According to DFT-PBEsol, Ba3SrSi2S8 [C2] has a Debye temperature from elastic constants of 239.4 K. At the DFT-PBEsol level, Zr2Pt2GaBi [I-42d] shows a Debye temperature from elastic constants of 273.7 K. At the DFT-PBEsol level, MgCd2ZnTe4 [Pmm2] shows a Debye temperature from elastic constants of 177.2 K. At the DFT-PBEsol level, TaW2Ge6 [C222] shows a Debye temperature from elastic constants of 415.6 K. According to DFT-PBEsol, Sc3InAlN5 [R3m] has a Debye temperature from elastic constants of 741.6 K. According to DFT-PBEsol, PdNiGeSi [Pmc21] has a Debye temperature from elastic constants of 401.0 K. At the DFT-PBEsol level, Ga2TeSe [P4mm] shows a Debye temperature from elastic constants of 201.2 K. According to DFT-PBEsol, Ca2Rh3Cu2B4 [Fmmm] has a Debye temperature from elastic constants of 445.2 K. According to DFT-PBEsol, ScNiAl [P63/mmc] has a Debye temperature from elastic constants of 431.6 K. According to DFT-PBEsol, BeZnGeSiAs4 [I-4] has a Debye temperature from elastic constants of 380.9 K. According to DFT-PBEsol, GaGeO3 [P-31m] has a Debye temperature from elastic constants of 485.1 K. At the DFT-PBEsol level, Ba2ZrPbO6 [Fm-3m] shows a Debye temperature from elastic constants of 438.4 K.